[r²SCAN+rVV10//rev-vdW-DF2] CO on Ir(111) in the presence of 7.8 nm⁻² of preadsorbed CO, 1.03 nm² cell (remark: the same calculation in rev-vdW-DF2 missed its lab check on clean surfaces; the layer rearranges into a higher form than its reference, and a lower one may exist): adsorption energy, with more negative values meaning stronger binding = -1.89 eV, coverage-induced change in adsorption energy from the clean surface (positive if weaker) = 0.53 eV
[rev-vdW-DF2//r²SCAN+rVV10] NH2 on the clean SrO-terminated tetragonal SrTiO3(001) surface, coverage 0.83 per nm², intact (remark: not checked against measurements; the real surface's reconstruction is left out): Ead (negative values indicate attraction to the surface) = -0.83 eV
[ωB97M-V//r²SCAN+rVV10] CoCp(CO)2 adsorbed on bare β-Ga2O3(010), coverage 0.73 per nm², intact (remark: not checked against measurements; the surface is metastable, as it has a lower form; a bond of the surface opens): Ead (negative values indicate attraction to the surface) = -2.60 eV
[r²SCAN+rVV10//rev-vdW-DF2] O2 adsorbed on Ru(0001) with a precoverage of 9.8 CO nm⁻², 1.02 nm² cell (remark: the same calculation in rev-vdW-DF2 missed its lab check on clean surfaces): adsorption energy, with more negative values meaning stronger binding = -1.82 eV
[optB88-vdW//rev-vdW-DF2] atomic F adsorbed on Al-terminated D023-ZrAl3(110) (remark: the same calculation in rev-vdW-DF2 missed its lab check): adsorption energy, with more negative values meaning stronger binding = -5.78 eV, formation energy ΔEf with respect to gaseous HF and H2 = -1.98 eV
[rev-vdW-DF2] tert-butylacetylene dicobalt hexacarbonyl on bare Al(111), coverage 0.91 per nm², intact (remark: the same calculation in r2SCAN+rVV10 missed its lab check; at best metastable, as a reacted form is lower in r2SCAN+rVV10): Ead (negative values indicate attraction to the surface) = -0.78 eV
[r²SCAN+rVV10] octafluorocyclobutane adsorbed on hydroxylated rutile SnO2(110), with 4.7 terminal OH and 4.7 bridging OH per nm², coverage 0.78 per nm², intact (remark: not checked against measurements; depends on the slab's thickness): Ead (negative values indicate attraction to the surface) = -0.49 eV
[ωB97M-V//r²SCAN+rVV10] SiH3(NMe2) adsorbed on bare monoclinic WO3(001), coverage 0.92 per nm², intact (remark: not checked against measurements; at best metastable, as a reacted form is lower in r2SCAN+rVV10): Ead (negative values indicate attraction to the surface) = -0.99 eV
[RPBE-D3//r²SCAN+rVV10] O2 on clean 4H-SiC(11-20), coverage 0.93 per nm², intact (remark: the same calculation in r2SCAN+rVV10 missed its lab check): Ead (negative values indicate attraction to the surface) = -2.39 eV
[HSE06-D3//r²SCAN+rVV10] GeH4 on 1L h-BN, free-standing, coverage 0.74 per nm², intact (remark: not checked against measurements): Ead (negative values indicate attraction to the surface) = -0.25 eV
[r²SCAN+rVV10] RuCp2 adsorbed on hydroxylated monoclinic ZrO2(001), with 7.5 bridging OH per nm², coverage 0.93 per nm², intact (remark: not checked against measurements): Ead (negative values indicate attraction to the surface) = -0.73 eV
[rev-vdW-DF2] SiHCl3 adsorbed on the Si-terminated NbSi2(10-12) surface precovered with 13.7 Si atoms/nm², 1.53 nm² cell (remark: this method missed its lab check on clean surfaces; the layer has a lower arrangement that the search missed): adsorption energy, with more negative values meaning stronger binding = -0.49 eV
[RPBE//rev-vdW-DF2] SiCl3OCH3/ZrSi2(021) (c < a < b setting, Si-terminated) (remark: the same calculation in rev-vdW-DF2 missed its lab check; an adsorbed state has a lower form, perhaps behind a barrier): adsorption energy, with more negative values meaning stronger binding = 0.24 eV, formation energy referenced to gas-phase CH4, H2O, SiH4, HCl and H2 = -1.31 eV
[r²SCAN+rVV10//rev-vdW-DF2] HCHO* on O-precovered Mo(110), 10.7 O nm⁻², 1.12 nm² cell (remark: the same calculation in rev-vdW-DF2 missed its lab check on clean surfaces; the layer has a lower arrangement that the search missed): adsorption energy, with more negative values meaning stronger binding = -2.27 eV
[HSE06-D3//r²SCAN+rVV10] Ru(EtCp)2 adsorbed on amorphous Al2O3 with 7.2 F per nm², coverage 0.45 per nm², intact (remark: not checked against measurements; one small patch, and a learned potential made the glass; the surface is metastable, as it has a lower form): Ead (negative values indicate attraction to the surface) = -1.37 eV
[r²SCAN+rVV10] HNMe2 adsorbed on GaN(10-10), with one OH on each top Ga and one H on each top N, coverage 1.01 per nm², intact (remark: not checked against measurements): Ead (negative values indicate attraction to the surface) = -0.70 eV